DFT results

HSE06-D3(BJ) on r²SCAN+rVV10 geometries gives one HCl molecule on free-standing monolayer hexagonal BN with a 13-atom nanopore (the three rings meeting at one B) whose 9 rim atoms each bear a single H (at the transition state for passing through) a theoretical Γ-point energy gap Eg in a supercell with 92 sheet atoms of 5.46 eV.
r²SCAN+rVV10 gives one He atom on free-standing monolayer 1H-WS2 with a vacancy of one W and three of its S neighbours (cut from the upper face) (in its physisorption well on the way out below) (remark: the defect has reconstructed, with an atom moved to another site) a theoretical Γ-point energy gap Eg in a supercell with 77 sheet atoms of 0.99 eV.
r²SCAN+rVV10 predicts that one Xe atom on free-standing monolayer h-BN with a 13-atom hole (the three rings about one B) whose 9 rim atoms each carry one H (in its physisorption well) has a theoretical Γ-point energy gap Eg in a supercell with 92 sheet atoms of 5.05 eV.